Calculated properties

CaMgNi$_2$In$_4$ (Amm2) by N12 => average DOS within approximately ±0.2 eV of the Fermi level 0.424 states/eV per atom
TiW2NbO8 (Cmm2), (100) surface, 10.1 Å film by GGA-PBEsol => average DOS within approximately ±0.2 eV of the Fermi level 0.376 states/eV per atom
GaAlNAs (Pmn2$_1$) by r²SCAN => average DOS within approximately ±0.2 eV of the Fermi level 0.045 states/eV per atom
Cu5Al, (10-10) film, about 8 Å thick ({11-20} on the underlying hexagonal axes), with Co for the outermost Cu by r²SCAN => average DOS within approximately ±0.2 eV of the Fermi level 0.450 states/eV per atom, spin polarisation of the electronic states near the Fermi level -25.36 %, maximum spin magnetic moment on a single atom 1.852 μ_B
Pt3Cu2 (R-3m), (0001) surface, 10.8 Å film by GGA-PBEsol => average DOS within approximately ±0.2 eV of the Fermi level 0.963 states/eV per atom
Zn$_4$Al$_3$ (P6$_3$/m), (0001) facet, 4.6 Å film by r²SCAN (remark: doubtful) => average DOS within approximately ±0.2 eV of the Fermi level 0.418 states/eV per atom
Zr$_3$Se$_2$ (I4/mmm) by TASK => average DOS within approximately ±0.2 eV of the Fermi level 0.267 states/eV per atom
V$_7$Sn (I4/mmm) by LDA => average DOS within approximately ±0.2 eV of the Fermi level 1.339 states/eV per atom
Ni$_4$Al (Imma), (001) facet, 17.8 Å film by GGA-PBEsol => average DOS within approximately ±0.2 eV of the Fermi level 1.149 states/eV per atom, spin polarisation of the electronic states near the Fermi level -28.42 %, maximum spin magnetic moment on a single atom 0.286 μ_B
La3Co2Si2N3 (I4/mmm) by r²SCAN => average DOS within approximately ±0.2 eV of the Fermi level 0.371 states/eV per atom
Ir$_3$Ni (P4/mmm), (110) facet, 7.6 Å film by HSE => average DOS within approximately ±0.2 eV of the Fermi level 1.214 states/eV per atom
PtNi$_5$Al$_6$ (Cmmm), (010) facet, 18.5 Å film by GGA-PBEsol => average DOS within approximately ±0.2 eV of the Fermi level 0.441 states/eV per atom
CrB-type niobium monoboride (Cmcm), (100) facet, 6.6 Å film by HSE => average DOS within approximately ±0.2 eV of the Fermi level 0.513 states/eV per atom
ZrTi$_6$Sb$_6$ (P6/mmm), (10-11) facet, 12.9 Å film by HSE => average DOS within approximately ±0.2 eV of the Fermi level 0.467 states/eV per atom
Ti$_4$VGa$_5$ (P4/mmm), (110) facet, 5.8 Å film by GGA-PBEsol => average DOS within approximately ±0.2 eV of the Fermi level 0.995 states/eV per atom, spin polarisation of the electronic states near the Fermi level -5.62 %, maximum spin magnetic moment on a single atom 0.913 μ_B
Ba$_2$MgSn$_6$ (P-3m1), (11-20) facet, 13.9 Å film by GGA-PBEsol => average DOS within approximately ±0.2 eV of the Fermi level 0.455 states/eV per atom